Q: What does r²SCAN give for D019 Ni3Zr [P6_3/mmc]?
A: The volume-specific absorption cross-section σ_abs/V of a small sphere in H₂O (400–700 nm) is 9.8 μm²/μm³ and the volume-specific absorption cross-section σ_abs/V of a small sphere in H₂O (700–1350 nm) is 2.4 μm²/μm³.

Q: What does r²SCAN give for ZnZr2Sb [P2_1/m]?
A: The volume-specific absorption cross-section σ_abs/V of a small sphere in H₂O (400–700 nm) is 14 μm²/μm³ and the volume-specific absorption cross-section σ_abs/V of a small sphere in H₂O (700–1350 nm) is 6.3 μm²/μm³.

Task: estimate the r²SCAN result for Ta5Ni4P4 [I4/m].
Answer: volume-specific absorption cross-section σ_abs/V of a small sphere in H₂O (400–700 nm) 12 μm²/μm³ and volume-specific absorption cross-section σ_abs/V of a small sphere in H₂O (700–1350 nm) 4.3 μm²/μm³

Task: estimate the r²SCAN result for IrCo4Nb [F-43m].
Answer: volume-specific absorption cross-section σ_abs/V of a small sphere in H₂O (400–700 nm) 10 μm²/μm³ and volume-specific absorption cross-section σ_abs/V of a small sphere in H₂O (700–1350 nm) 3.6 μm²/μm³

Task: estimate the r²SCAN result for RuSc [Imma].
Answer: volume-specific absorption cross-section σ_abs/V of a small sphere in H₂O (400–700 nm) 11 μm²/μm³ and volume-specific absorption cross-section σ_abs/V of a small sphere in H₂O (700–1350 nm) 3.8 μm²/μm³

Q: What does r2SCAN+rVV10 give for AuIn2Te [R-3m]?
A: The volume-specific absorption cross-section σ_abs/V of a small sphere in H₂O (400–700 nm) is 15 μm²/μm³ and the volume-specific absorption cross-section σ_abs/V of a small sphere in H₂O (700–1350 nm) is 3.5 μm²/μm³.

Task: estimate the r²SCAN result for Pt2W [I4/mmm].
Answer: volume-specific absorption cross-section σ_abs/V of a small sphere in H₂O (400–700 nm) 13 μm²/μm³ and volume-specific absorption cross-section σ_abs/V of a small sphere in H₂O (700–1350 nm) 2.8 μm²/μm³

Task: estimate the r²SCAN result for NiIr2Pd [R-3m].
Answer: volume-specific absorption cross-section σ_abs/V of a small sphere in H₂O (400–700 nm) 10 μm²/μm³ and volume-specific absorption cross-section σ_abs/V of a small sphere in H₂O (700–1350 nm) 1.7 μm²/μm³

Task: estimate the r²SCAN result for AgCuLaSi2 [I-4m2].
Answer: volume-specific absorption cross-section σ_abs/V of a small sphere in H₂O (400–700 nm) 14 μm²/μm³ and volume-specific absorption cross-section σ_abs/V of a small sphere in H₂O (700–1350 nm) 7.2 μm²/μm³

Q: What does r²SCAN give for In2Rh2La [P4/nmm]?
A: The volume-specific absorption cross-section σ_abs/V of a small sphere in H₂O (400–700 nm) is 21 μm²/μm³ and the volume-specific absorption cross-section σ_abs/V of a small sphere in H₂O (700–1350 nm) is 6.0 μm²/μm³.

Q: What does r2SCAN+rVV10 give for Y6SiTe5 [C2/m]?
A: The volume-specific absorption cross-section σ_abs/V of a small sphere in H₂O (400–700 nm) is 13 μm²/μm³ and the volume-specific absorption cross-section σ_abs/V of a small sphere in H₂O (700–1350 nm) is 17 μm²/μm³.

Task: estimate the r²SCAN result for Cu2Ni2Ti [Immm].
Answer: volume-specific absorption cross-section σ_abs/V of a small sphere in H₂O (400–700 nm) 11 μm²/μm³ and volume-specific absorption cross-section σ_abs/V of a small sphere in H₂O (700–1350 nm) 5.1 μm²/μm³